Computed values

| Formula | System | Functional | Remark | Result |
|---|---|---|---|---|
| amorphous phase of InGaZnO<sub>4</sub> (3 K/ps quench) | Zn atom (bonded to 4 O; 3.96 Å from the defect) at an O vacancy holding one H (charge -1; as H on metal; the missing O was bonded to 2 In, 1 Ga and 1 Zn; nearest metals Zn at 1.7 Å, Ga at 1.7 Å, In at 2.0 Å, In at 2.3 Å and Zn at 3.2 Å) | LAK on r²SCAN geometries | such values missed their lab check; a learned potential made the glass; it may ionize in a larger cell; metals trap two of the electrons, and in HSE06 such forms are almost never as stable as charge +1 | electric quadrupole interaction constant C_Q(⁶⁷Zn) -20.9 MHz |
| a-InZnO (In:Zn = 1:1) | Zn atom (bonded to 4 O; 3.97 Å from the defect) at an O vacancy holding two H (charge +2; as one H on metal and a hydroxyl; the missing O was bonded to 3 In and 1 Zn; nearest metals Zn at 1.9 Å, In at 2.2 Å, In at 2.2 Å, In at 2.7 Å and Zn at 3.3 Å) | HSE06 on r²SCAN geometries | such values missed their lab check; a learned potential made the glass; the structure isn't a minimum in HSE06 | electric quadrupole interaction constant C_Q(⁶⁷Zn) -13.2 MHz |
| amorphous multicomponent oxide with In, Ga and Zn cations in a mole ratio of 1:1:2 | Zn atom (bonded to 4 O; 2.26 Å from the defect) at interstitial H (charge -1; as a hydroxyl; nearest metals Zn at 2.3 Å, Zn at 2.4 Å, In at 2.5 Å, Ga at 2.6 Å and Ga at 2.8 Å) | DFT (r2SCAN) | such values missed their lab check; a learned potential made the glass; it may ionize in a larger cell; metals trap two of the electrons, and in HSE06 such forms are almost never as stable as charge +1 | electric quadrupole interaction constant C_Q(⁶⁷Zn) -13.8 MHz; quadrupolar asymmetry parameter η<sub>Q</sub> 0.52 |
| amorphous multicomponent oxide with In, Ga and Zn cations in a mole ratio of 1:1:4 | Zn atom (bonded to 4 O; 2.59 Å from the defect) at interstitial H (charge +1; as a hydroxyl; nearest metals Zn at 2.3 Å, Zn at 2.4 Å, Zn at 2.4 Å, Zn at 2.6 Å and Zn at 2.7 Å) | DFT (r2SCAN) | such values missed their lab check; a learned potential made the glass; includes a lasting rearrangement of the glass | electric quadrupole interaction constant C_Q(⁶⁷Zn) 27.3 MHz; quadrupolar asymmetry parameter η<sub>Q</sub> 0.13 |